Task: estimate the GGA-PBE result for a (001)-oriented surface of Ni2Cu3 [Immm] (slab thickness = 12.7 Å).
Answer: density of states within about 0.2 eV of the Fermi level 1.041 states/eV per atom and largest spin moment on one atom 0.346 μB

Task: estimate the GFN1-xTB (tight binding) result for SnGe [P6_3mc].
Answer: volume 28.3 Å³ per atom

Q: What does LAK give for InGaAl2O6 [R3] (remark: doubtful: it includes the strain energy of another functional's geometry)?
A: The energy of mixing from GaAlO3 and InAlO3 in the R3c structure is 17.77 meV/atom.

Task: estimate the r²SCAN result for S substituting for As in PdAs2 [Pa-3] (6.25% S).
Answer: density of states within about 0.4 eV of the Fermi level 0.251 states/eV per atom